{"formula": "bare Cu2O(111)", "case": "Cl atom (bonded to Cu of the surface) of reacted SiCl4 (split into Cl3Si (on Cu and O) and Cl (on Cu)), coverage 0.81 per nm²", "xc": "r2SCAN+rVV10", "remark": "another termination may be more stable; the surface is metastable, as it has a lower form; includes a rearrangement of the slab; other products may be lower", "adsorbate–surface Cl–Cu bond length [Å]": 2.10, "height relative to the topmost heavy atom of the surface before adsorption [Å]": 1.3}